Calculated properties

DFT-r2SCAN run on Al3 N2 Sb1 [P3m1], keeping the Al3N2As lattice finished: mean nearest-neighbour distance = 1.979 Å, average of the 4 shortest interatomic distances from the Sb site = 2.548 Å
DFT-HSE06 run on N2 Ta1 Ti1 Zr2 [Amm2] (remark: doubtful: it includes the strain energy of another functional's geometry) finished: E_f = -1.25 eV atom⁻¹
PBEsol+DMFT run on I4 Mg1 V1 [R-3m], uniaxially strained by +3.6% along [11-20] finished: largest screened d-shell local moment in the paramagnetic phase = 3.026 Bohr magnetons, maximum short-time (τ = 0) d-shell moment = 3.113 Bohr magnetons
r2SCAN+D4 run on Ba1 F1 P1 Sr1 [P4/nmm] finished: calculated lowest direct band-gap energy E_dir = 1.834 eV